DFT results

Calculations on Cu₂GeS₃ (Imm2, orthorhombic) (uniaxially strained by +1.2% along [001]) with PBEsol yield a DOS within ~0.2 eV of EF of 0.092 states/eV per atom, a strain-induced change in total energy of 0.451 meV atom⁻¹ and a uniaxial stress (tension positive) of 0.685 GPa. Calculations on MgSc4C2S (P-6m2) with LDA yield a DOS within ~0.2 eV of EF of 0.571 states/eV per atom. With r2SCAN+rVV10, we obtain for Cu₃Ag (P6̄m2, hexagonal) a DOS within ~0.2 eV of EF of 0.297 states/eV per atom and a mean carrier speed at the Fermi energy of 11.02 10⁵ m/s. With LDA (VWN), we obtain for A15 Mo₃Al (Pm3̄n, cubic) a DOS within ~0.2 eV of EF of 0.448 states/eV per atom. With r²SCAN, we obtain for SrTiPt (P4/nmm, tetragonal) a DOS within ~0.2 eV of EF of 0.955 states/eV per atom, a Drude ħω_p (rms average over x, y and z) of 3.357 eV, an unscreened plasma energy in the basal plane of 3.988 eV, a c-axis Drude plasma frequency of 1.414 eV, a ⟨ρλ⟩ (orientational average) of 16.49 10⁻¹⁶ Ω m² and a product of resistivity and electron mean free path in the ab plane of 11.61 10⁻¹⁶ Ω m². Calculations on InGa₂ (Fd3̄m, cubic) with MN12-SX yield a DOS within ~0.2 eV of EF of 0.386 states/eV per atom. With optB88-vdW, we obtain for TaPt (P4/nmm) (+1.5% biaxial strain in the (100) plane) a DOS within ~0.2 eV of EF of 0.472 states/eV per atom, a mean carrier speed at the Fermi energy of 5.628 10⁵ m/s, a strain-induced change in total energy of 4.828 meV atom⁻¹ and a mean in-plane normal stress in the tension-positive convention of 2.954 GPa. With PBEsol, we obtain for Ta₂NbRu (Fm3̄m, cubic) a DOS within ~0.2 eV of EF of 0.612 states/eV per atom, a mean carrier speed at the Fermi energy of 5.083 10⁵ m/s, a Drude ħω_p (rms average over x, y and z) of 5.899 eV and a ⟨ρλ⟩ (orientational average) of 9.266 10⁻¹⁶ Ω m². Calculations on MoIr₇ (Fm3̄m, cubic) with r²SCAN yield a DOS within ~0.2 eV of EF of 0.772 states/eV per atom. With PBEsol, we obtain for NiCo₂Pt (P4/mmm, tetragonal) a DOS within ~0.2 eV of EF of 1.037 states/eV per atom, a mean carrier speed at the Fermi energy of 3.529 10⁵ m/s, a spin polarization around the Fermi energy of -62.30 %, a GH of 123.8 GPa, an aggregate Young's modulus Y (VRH) of 317.3 GPa and an elastic constant C11 of 350.2 GPa. With HSE06, we obtain for AgCu₂Al (P6̄m2, hexagonal) a DOS within ~0.2 eV of EF of 0.147 states/eV per atom. Calculations on Hf₂S (P6₃/mmc, hexagonal) ((0001) plane strained biaxially by +1.5%) with rev-vdW-DF2 yield a DOS within ~0.2 eV of EF of 0.415 states/eV per atom, a strain-induced change in total energy of 5.618 meV atom⁻¹ and a mean in-plane normal stress in the tension-positive convention of 3.259 GPa. With LDA, we obtain for FeNbF₆ (Fm3̄m, cubic) (+1% equibiaxial strain in (001), other strain components zero) a DOS within ~0.2 eV of EF of 0.568 states/eV per atom, a spin polarization around the Fermi energy of -99.99 %, a largest single-site spin moment (m_max) of 3.534 Bohr magnetons, a strain-induced change in total energy of 2.611 meV atom⁻¹ and a mean in-plane normal stress in the tension-positive convention of 2.679 GPa. With WC, we obtain for Sr₂ZnSi (Amm2, orthorhombic) a DOS within ~0.2 eV of EF of 0.619 states/eV per atom and a mean carrier speed at the Fermi energy of 2.420 10⁵ m/s. Calculations on TiNi2Si2 (I4/mmm) (at 10 GPa) with SCAN yield a DOS within ~0.2 eV of EF of 0.691 states/eV per atom. With r2SCAN+D3(BJ)-ATM, we obtain for YGe₃ (Cmcm, orthorhombic) (uniaxially strained by +1% along [010]) a DOS within ~0.2 eV of EF of 0.283 states/eV per atom, a strain-induced change in total energy of 0.853 meV atom⁻¹ and a uniaxial stress (tension positive) of 1.311 GPa. Calculations on beta-Nb2C (P-31m) with SOGGA11 yield a DOS within ~0.2 eV of EF of 0.480 states/eV per atom. Calculations on NiAs-type SnCu with PBEsol yield a DOS within ~0.2 eV of EF of 0.328 states/eV per atom, a mean carrier speed at the Fermi energy of 11.56 10⁵ m/s, a Drude ħω_p (rms average over x, y and z) of 8.246 eV, an unscreened plasma energy in the basal plane of 8.560 eV, a c-axis Drude plasma frequency of 7.579 eV and a ⟨ρλ⟩ (orientational average) of 8.906 10⁻¹⁶ Ω m². Calculations on LaZn₂GaGe (Imm2, orthorhombic) with PBEsol+D3(BJ) yield a DOS within ~0.2 eV of EF of 0.272 states/eV per atom. With HSE06, we obtain for LaCu₅ (F4̄3m, cubic) a DOS within ~0.2 eV of EF of 0.358 states/eV per atom. With PBEsol, we obtain for Ru2Ag (P-6m2) a DOS within ~0.2 eV of EF of 0.813 states/eV per atom, a spin polarization around the Fermi energy of -1.33 % and a largest single-site spin moment (m_max) of 0.618 Bohr magnetons. Calculations on GaIn₃As₄ (P3̄m1, trigonal) ([11̄00], [0001] shear strain component = +1.5%) with HSE06 (remark: doubtful) yield a DOS within ~0.2 eV of EF of 0.307 states/eV per atom. With AM05, we obtain for NbMoSi₄ (C2/m, monoclinic) (at 3 GPa) a DOS within ~0.2 eV of EF of 0.280 states/eV per atom. Calculations on SrRhAl6 (P4/mmm) with r2SCAN+SOC yield a DOS within ~0.2 eV of EF of 0.335 states/eV per atom.